| formula | space group | case | functional | remark | result |
|---|---|---|---|---|---|
| orthorhombic barium orthosilicate | Pnma | - | vdW-DF-cx | - | calculated largest energy gap near the Fermi level 4.881 eV; calculated gap between the highest occupied and lowest unoccupied levels 4.881 eV |
| W4Mo3 | R3m | (11-20) surface, 4.4 Å film | PBEsol | - | surface energy γ 3.26 J m⁻² |
| Ru2Co3Ni2 | Cm | (010) facet, 5.3 Å film | PBEsol | - | net magnetic moment μ 0.77 μB per atom |
| Ca2Au3Zn6 | P31m | Au_i^× defect, 33-atom cell | optB88-vdW | - | electronic DOS in a window of about ±0.4 eV centered on the Fermi energy 0.387 states/eV per atom |
| plutonium (Pu) | Fddd | (010) facet, 9.7 Å film | PBEsol+SOC | - | electronic DOS in a window of about ±0.2 eV centered on the Fermi energy 2.602 states/eV per atom |
| PdNiIn4 | Fmmm | Pb substituting for In, 1 in 16 | r2SCAN+SOC | - | electronic DOS in a window of about ±0.4 eV centered on the Fermi energy 0.444 states/eV per atom |
| ScHf3Zr2 | P-62m | V_Zr^× defect, 48-atom cell, from the pure elements | MS-PBEl | doubtful: it includes the strain energy of another functional's geometry | E_form 2.62 eV |
| Pt5Ni3Si8 | Pm | Co substituting for Ni (site 1 of 3), 1 in 6 | PBEsol | - | electronic DOS in a window of about ±0.4 eV centered on the Fermi energy 0.259 states/eV per atom |
| Li7TaO6 | R3 | Zn_Li defect (site 2 of 3), 1 in 14 | PBEsol | - | ΔE_sub 3.86 eV |
| ilmenite-type magnesium metagermanate | R-3 | (10-11) facet, 4.1 Å film | HSE06+BSE | - | lowest direct exciton binding energy 1.669 eV; lowest bright exciton energy 3.215 eV |
| Cd5HgSe3Te3 | P3m1 | neutral Te vacancy (site 2 of 3), 36-atom cell, from the pure elements | r²SCAN | doubtful: two programs disagree under PBEsol | E_form 2.05 eV |
| Mo3S5Te | - | P_S defect (site 3 of 5) in a sheet, 1 in 15 | r2SCAN+D3(BJ) | doubtful | valence band maximum below the vacuum level 5.40 eV |
| ordered AcLa2O4I0.5Br0.5 | I4/mmm | - | HSE06 | - | ΔHf -3.39 eV per atom |
| ScZrNi2 | Fm-3m | (110) facet, 11.1 Å film | optB86b-vdW | - | electronic DOS in a window of about ±0.2 eV centered on the Fermi energy 0.897 states/eV per atom |
| TiSi2C3 | P3m1 | (11-20) surface, 7.8 Å film | r²SCAN | - | average distance from each atom to its closest neighbor 1.864 angstrom; slab thickness between the outermost nuclei 6.633 angstrom; minimum interatomic distance 1.791 angstrom |
| CoNiCu4 | Cm | (010) facet, 6.1 Å film | MACE-MPA-0 (machine-learned potential) | - | surface energy γ 1.70 J m⁻² |